At the DFT-PBE level, CaTiO<sub>3</sub> (R3m, No. 160) shows a m<sub>h</sub>* (harmonic average over directions) of 1.299 mₑ. According to DFT-PBE, Cs<sub>2</sub>PbGeI<sub>6</sub> (P4/mmm, No. 123) (at 1.5 gigapascals) has a m<sub>h</sub>* (harmonic average over directions) of 0.080 mₑ. At the GLLB-SC level, BeSe (P42/mnm) shows a m<sub>h</sub>* (harmonic average over directions) of 0.581 mₑ. At the DFT-PBE level, CuGaI4 (I-4) (remark: doubtful) shows a m<sub>h</sub>* (harmonic average over directions) of 1.482 mₑ. According to DFT-r2SCAN, Li<sub>7</sub>TaO<sub>6</sub> (R3, No. 146) ((0001) plane strained biaxially by +0.5%) has a m<sub>h</sub>* (harmonic average over directions) of 1.208 mₑ. At the DFT-r2SCAN level, loellingite FeAs<sub>2</sub> (remark: doubtful) shows a m<sub>h</sub>* (harmonic average over directions) of 1.699 mₑ. According to DFT-PBE, Sc<sub>7</sub>InN<sub>8</sub> (P2/m, No. 10) (-2.4% [001] uniaxial strain) (remark: doubtful: the gap is so narrow that the bands may be inverted) has a m<sub>h</sub>* (harmonic average over directions) of 0.413 mₑ. According to DFT-PBE, KLiPdBr4 (Pmmm) (remark: doubtful) has a m<sub>h</sub>* (harmonic average over directions) of 1.944 mₑ.